compound, symmetry, case, functional, remark, result
6-cation-layer brookite TiO2(100) slab in vacuum, -, "indexed on a 9.2 × 5.4 × 5.1 Å cell, with 1 HF taken up on each face per 28 Å² cell", one-shot HSE06 on r2SCAN+rVV10 orbitals and geometries, not checked against measurements; sensitive to the arrangement of H, "ΔIP vs. bare film (bulk VBM reference, mean of both surfaces) 0.17 eV"
MoCl5(ads) → MoCl4(ads) + Cl(ads) on Mo(110) at a H precoverage of 5.3 nm⁻², -, 1.12 nm² cell, r2SCAN+rVV10//rev-vdW-DF2, the same calculation in rev-vdW-DF2 missed its lab check on clean surfaces' barriers; it may split as it lands; further bonds break past the saddle, "forward barrier E_a,fwd, referenced to the adsorbed reactant 0.02 eV"
a free-standing (011) film of 8 cation layers cut from monoclinic (P21/c) ZrO2, -, with 3 H2O taken up on each face per 38 Å² cell, r2SCAN+rVV10, not checked against measurements, mean d(M–OH) for surface OH bonded to 3 cations 2.31 Å; mean QTAIM charge of surface OH with 3 nearest-neighbour cations -0.71 e; average bond length d_avg between surface H2O and its 1 coordinating cation 2.33 Å; average q_Bader of surface H2O bound to 1 cation 0.00 e
isolated system of one neutral germanium atom and one neutral bromine atom, -, "lowest electronic state found, head-on collision, by centre-of-mass energy", scalar-relativistic PBE0, not checked against measurements, r_min(E = 1000 eV) 0.602 Å; r_min(E = 3000 eV) 0.4187 Å
silylation channel of the gas-phase MoO2Cl2 + Si2Cl6 reaction leading to MoO2(SiCl3)Cl + SiCl4, -, -, r2SCAN-D4//ωB97X-D3(BJ), not checked against measurements, ΔH‡(298 K) relative to separated reactants on the singlet surface 223.2 kJ mol⁻¹
clean β-Si3N4(0001) surface, -, "O atom (in C5H7O2; bonded to C, and to Si of the surface; accepting an H bond from N; one of 2 alike) of reacted acetylacetone (enol) (split into C5H7O2 (on N and Si) and H (on N)), coverage 0.67 per nm²", r2SCAN on r2SCAN+rVV10 geometries, "the surface is metastable, as it has a lower form; other products may be lower", "net Bader charge of the oxygen atom in the ground state -1.30 e; Bader charge on core-ionised O, counting the hole's positive charge -0.76 e; increase in the adsorbate's Bader electron population with the core hole (an overestimate of the charge transfer) 0.35; spread of initial-state O 1s binding-energy shifts over like sites (maximum minus minimum) 0.20 eV"
bond cleavage in isolated HfCl⁻ to give Hf + Cl⁻, -, -, ωB97M-V//ωB97X-D3(BJ), "not checked against measurements; includes a large, rough spin-orbit shift; an atom's spin-orbit lowering may be too small", 0 K dissociation energy 1.82 eV
V2H, I41/amd, r2SCAN structure, r2SCAN + Boltzmann transport with a constant mean free path, this method missed its lab check, "initial slope dρ_H/dB of the ordinary Hall resistivity for B ∥ a at 295 K (negative if electron-like) 1.54 ×10⁻¹⁰ m³/C; low-field ordinary Hall coeff. (295 K, B ∥ c, n-type negative) 1.44 ×10⁻¹⁰ m³/C; directionally averaged low-field Hall coefficient R_0 at T = 295 K 1.51 ×10⁻¹⁰ m³/C"
α-cristobalite SiO2(101) with 4.9 NH2 per nm², -, "band of the Si-N stretch of NH bonded to Hf and Si (mixed with the motion of the slab's own bonds; one mode per cell) at the reacting site after the step N-H* + HfCl4 → N-HfCl3* + HCl, 1.6 nm² cell", rev-vdW-DF2, one of several forms of this termination; the product may have lower forms, average length of the bonds undergoing the stretching vibration 1.705 Å
indium gallium zinc oxide InGaZnO4, P2/m, "interstitial fluorine atom complexed with an interstitial hydrogen atom, Ga and Zn ordered in rows, charge 0, C1 symmetry, local vibrational mode: the highest of 6, mainly a stretch of O-H", r2SCAN, -, 1D anharmonic fundamental frequency along this mode 3428 1/cm; anharmonic v = 0 → 2 transition wavenumber 6638 1/cm; ν_anh(0→1) with D replacing H 2537 1/cm; hydrogen-to-deuterium ratio of anharmonic vibrational wavenumbers 1.351; percentage change in wavenumber from harmonic to anharmonic -5.5 %
gas-phase dissociative electron attachment e⁻ + Ir(acac)(C2H4) → Ir(C2H4)⁻ + acac, -, acac: acetylacetonato, ωB97M-V//ωB97X-D3(BJ), not checked against measurements; a ground state's spin is unsure; spin-contaminated, thermodynamic threshold energy at 0 K 3.18 eV
barium magnesium iridium germanide Ba2MgIr4Ge4, Cmcm, "r2SCAN structure, axes b < a < c", PBEsol + Boltzmann transport with a constant mean free path, the same calculation in r2SCAN missed its lab check; a component's sign depends on the scattering that is assumed; so anisotropic that a polycrystal's value can lie far from the mean, "initial slope dρ_H/dB of the ordinary Hall resistivity for B ∥ a at 295 K (negative if electron-like) 5.50 ×10⁻¹⁰ m³/C; 295 K ordinary Hall coeff. (low field, B along b, − for electrons, + for holes) 7.47 ×10⁻¹⁰ m³/C; low-field ordinary Hall coeff. (295 K, B ∥ c, n-type negative) 12.1 ×10⁻¹⁰ m³/C; directionally averaged low-field Hall coefficient R_0 at T = 295 K 8.35 ×10⁻¹⁰ m³/C"
Si-terminated ZrSi2(021) slab with I substituted at one Si site 0.4 Å below the surface, -, "axes c < a < b, I relaxes off the site", BEEF-vdW on rescaled rev-vdW-DF2 geometries, the same calculation in rev-vdW-DF2 missed its lab check on pure metals, "substitutional formation energy E_f (μ_I from gaseous HI minus 1/2 H2, μ_Si from bulk solid Si) -1.49 eV; ΔE_seg (this site minus the equivalent site at 5.3 Å depth) -3.77 eV"
cell of 16 MgO formula units in the NaCl structure with 1 Be substituting for Mg, -, "(001) film at -1% biaxial strain, space group Cm, pseudocubic axes a ≤ b", r2SCAN+rVV10, not checked against measurements; includes local shifts around the defects, average a-axis polar displacement of magnesium atoms 0.015 Å; mean polar off-centring of magnesium along the b axis 0.015 Å; mean Mg polar displacement along the c axis 0.019 Å; ionic polarization calculated from formal charges 10.7 μC/cm²
acid ionization [MoO2(C6H5O2)(OH)(H2O)](aq) ⇌ H⁺(aq) + [MoO2(C6H4O2)(OH)(H2O)]⁻(aq), -, "ligand, in any protonation state: catecholate", ωB97M-V/SMD//B3LYP-D4 with no outer waters and a literature proton hydration energy, this method missed its lab check; the method's mean absolute error on like measurements is 4.1 log units, "dissociation constant (pKa, 25 °C) -1.8; standard Gibbs free energy of reaction at 25 °C -10.0 kJ mol⁻¹"
C_i at the RuAl(110)/Ti(0001) CSL interface, -, "one solute atom per 1.26 nm², matched at 10:18 surface cells, rotated by 5.3°, Ti strained by -2.2% and -4.2%", RPBE, "not checked against measurements; an idealized interface, with no sites tried inside the Ti", ground-state-site segregation energy from an interstitial site in bulk RuAl (negative if energetically favourable) -1.51 eV
Pt-Hg compound PtHg4, Im-3m, r2SCAN structure, PBEsol, -, ballistic conductance per unit area across the (001) plane 0.223 ×10¹⁵ S/m²; ballistic conductance per unit area across the (110) plane 0.226 ×10¹⁵ S/m²; ballistic conductance per unit area across the (111) plane 0.236 ×10¹⁵ S/m²
amorphous Ga2O3 (a-Ga2O3), -, "O atom (bonded to 3 Ga; 3.32 Å from the defect) at an O vacancy (charge +2; the missing O was bonded to 3 Ga; nearest metals Ga at 2.2 Å, Ga at 2.4 Å, Ga at 2.7 Å, Ga at 3.4 Å and Ga at 3.5 Å)", LAK on r2SCAN geometries, such values missed their lab check; a learned potential made the glass, nuclear quadrupole coupling constant C_Q of ¹⁷O 3.12 MHz
fcc Rh Σ9 (221)[1-10] symmetrical tilt grain boundary containing N, -, "interstitial, 2.31 solute atoms per nm²", LAK + Landauer transport, the same calculation in r2SCAN missed its lab check on pure metals' clean boundaries; may not be converged, "excess specific resistance relative to the clean boundary 0.067 fΩ m²; AR 0.464 fΩ m²; average electron reflection coefficient 51.3 %; area-normalised Landauer conductance, G/A 1.107 ×10¹⁵ S/m²"
zincblende SiGe, F-43m, "silicon-site selenium, an ordered alloy, net spin 1 μB at charge +1 and 0 μB at charge 0", HISS, "such barriers missed their lab check, and real ones can be far lower", Marcus barrier for electron capture in charge state +1 0.77 eV
alpha-As2Te3, C2/m, "tellurium-site antimony, on the 4i site with 3 As neighbours at a mean 2.82 Å", DD-RSH-CAM, this method missed its lab check, highest stable charge q 0.00 e; lowest value of q among the stable charge states -1 e
Si2N2O, Cmc2_1, "nitrogen monovacancy complexed with an interstitial hydrogen atom, charge -1, spin 1/2, about C1 symmetry", HSE06, this charge is never the stable one, total spin population on the H atoms 0.13 electrons; total spin population on the N atoms 0.19 electrons; total spin population on the O atoms 0.06 electrons; total spin population on the Si atoms 0.62 electrons
amorphous SiBCN containing 8 atomic percent hydrogen (modeled as Si28B24N54C8H10), -, "reaction B-N + NH3 → B-NH2 + H-N of one molecule with one B-N bond, at one 1.46 Å bond picked for a low transition state, with the attacked B bonded to 1 N and 2 C, and the leaving N to 1 B and 2 Si at angles of 98° and 130° to the bond, with the molecule beside it, before it reacts", r2SCAN+rVV10, the glass is a bond-switching model, separation between the B under attack and the departing N 1.51 Å; distance from the molecule-derived N to the attacked B site 1.60 Å; distance between the attacking molecule's nitrogen and the transferring hydrogen 1.02 Å; separation between the departing nitrogen and the hydrogen being transferred 2.30 Å
amorphous HfO2 surface bearing 6.7 OH groups per nm², -, "reaction C5H13O2Si* + H2O → C5H14O3Si + H* at a full inhibitor layer of trimethoxy(propyl)silane (bound by Si(nPr)(OMe)3 + H* → SiC5H13O2* + CH4O; 2.5 per nm²), 1.19 nm² cell", HSE06-D3(BJ)//r2SCAN+rVV10, r2SCAN+rVV10 missed its lab check on layers' densities and losses; a higher saddle may lie on the way; one patch of a glass that a learned potential made, ΔE‡ (from the adsorbed state) 1.47 eV; apparent activation energy relative to the separated reactants 0.89 eV
clean Cu(111) vs. amorphous HfO2 with 6.7 OH/nm², -, "initial uptake of MoO2Cl2 after the inhibitor 3-hexyne (100 Pa; a full layer wherever it stays), precursor at 10 Pa", transition-state theory on optB88-vdW//r2SCAN+rVV10 (no better than guessing on published processes), "r2SCAN+rVV10 missed its lab check on sticking probabilities; first steps on ideal surfaces, not a film's selectivity; one patch of a glass that a learned potential made; the limits are for a further step that takes 1 s or no time; this approach missed its lab check on selectivity; uptake on Cu(111) is rough", "lower bound on log10(r_uptake on Cu(111) / r_uptake on HfO2) at 250 °C -5.7; lower bound on log10(r_uptake on Cu(111) / r_uptake on HfO2) at 400 °C -8.2; lower bound on log10(r_uptake on Cu(111) / r_uptake on HfO2) at 550 °C -9.6; log10(uptake rate on Cu(111) / uptake rate on HfO2) at 250 °C, upper limit 0.0; log10(uptake rate on Cu(111) / uptake rate on HfO2) at 400 °C, upper limit -0.1; log10(uptake rate on Cu(111) / uptake rate on HfO2) at 550 °C, upper limit -0.3"
bare TiN(100), -, "surface Ti atom (bonded to 5 N, and to O of the adsorbate; 0.1 Å above the adsorbate-free surface's top heavy atom) beside intact adsorbed benzaldehyde, coverage 0.86 per nm²", PBEsol ΔSCF on r2SCAN+rVV10 geometries, "its lab check passed, but had no case like this", Ti 2p3/2 CLS relative to the substrate component 0.60 eV
tetragonal GeO2, -, "germanium-site aluminum, in its lowest form at each charge", HSE06, not checked against measurements, "ΔV_rel (q = -1, E_F = E_V) -0.1 Å³; relaxation volume ΔV_rel of the -1 charge state, Fermi energy at the conduction band edge -8.5 Å³; dE_f/dε_∥ ((001) biaxial strain, tension positive, charge state -1, E_F = E_VBM) -4 meV/%; first derivative of the defect formation energy with respect to tensile strain, [100] uniaxial stress, q = -1, Fermi level pinned at the top of the valence band -1 meV/%"
oxidation by aqueous H2O2 of the Si–Si bond in silicon modeled as a Si(OH)3–SiH3 cluster, -, "4 further explicit waters, etchant at 1 mol/L, multistep oxidation", PBE0-D3(BJ)/SMD//B3LYP-D4, this method missed its lab check, "relative Gibbs energy of the pre-reactive complex (25 °C, separated reactants as zero) 9.4 kJ mol⁻¹; free energy of the adduct intermediate relative to the isolated reactants at 25 °C 65.8 kJ mol⁻¹; Gibbs energy at 25 °C of the 2nd TS (forming bond Si–O, breaking bonds Si–Si and O–O, 2 hydrogen transfers) minus that of the separated reactants 80.1 kJ mol⁻¹; Gibbs free energy of the product complex relative to the separated reactants at 25 °C -521.0 kJ mol⁻¹"
"Ti-substituted Pbca Hf0.5Zr0.5O2 (antipolar orthorhombic), Ti/(all cations) = 6.25%", -, "clamped to the polar phase's (001) plane at -2% biaxial strain, in its own lowest orientation, one quasi-random Hf15Zr15Ti2O64 cell", LDA, not checked against measurements, total energy relative to the ferroelectric orthorhombic (Pca2_1) film -42.7 meV per formula unit
CsCl-type LaZn, Pm-3m, r2SCAN structure, PBEsol + Boltzmann transport with a constant relaxation time, the same calculation in r2SCAN missed its lab check on Hall coefficients for a constant mean free path; the lattice has imaginary phonons at 295 K in one or more functionals, weak-field ordinary Hall coefficient at 295 K -1.80 ×10⁻¹⁰ m³/C
the gas-phase reaction PCl2(NEt2) → PCl2 + NEt2, -, -, PBE0-D3(BJ), not checked against measurements, ΔH_diss(298 K) of the bond 287.0 kJ mol⁻¹; molar reaction entropy Δ_rS_m at 298 K and 1 bar 188 J/(mol K)
"SF4 adsorbed on Si(100)-(2×1), with one Cl on each dimer atom", -, "coverage 0.85 per nm², intact", rev-vdW-DF2//r2SCAN+rVV10, "not checked against measurements; at best metastable, as a reacted form is lower in r2SCAN+rVV10", "E_slab+ads − E_slab − E_ads,free -0.19 eV"